First-principles data

In_Si at the a-Co0.50Si0.50/Si contact (sample 1, plane 1, site 2, neighbours: 3 Co, 4 Si) was studied in a tunnelling model on r2SCAN (VASP, relaxed), where its log10(contact resistivity in ohm-cm²) equals -9.16.
Within a tunnelling model on HSE06 + spin-orbit coupling, Ga for Si in plane 3 (site 4, with 4 Si as neighbours) at a contact of amorphous Ti0.50Si0.50 on Si, sample 14 is found to have a log10(contact resistivity in ohm-cm²) of -8.88.
Within a tunnelling model on HSE06 + spin-orbit coupling (our DFT code), P_Si at the a-Ti0.50Si0.50/Si contact (sample 17, plane 2, site 4, neighbours: 3 Ti, 3 Si) is found to have a log10(contact resistivity in ohm-cm²) of -9.16.
Within a tunnelling model on r2SCAN (VASP, unrelaxed), As for Si in the film (site 4, with 4 Co and 1 Si as neighbours) at a contact of amorphous Co0.50Si0.50 on Si, sample 2 is found to have a log10(contact resistivity in ohm-cm²) of -8.81.